{"compound": "Pd₇Ir", "space_group": "Fm3̄m, cubic", "system": "Co_Ir center, 1 of 4 replaced", "method": "r²SCAN+rVV10", "remark": "doubtful", "energy of substitution [eV]": -0.47}
{"compound": "InGaSb2", "space_group": "Pmn21", "system": "Hg substituting for In (site 2 of 2), 1 in 8", "method": "r²SCAN+rVV10", "remark": "doubtful: it includes the strain energy of another functional's geometry", "energy of substitution [eV]": 0.85}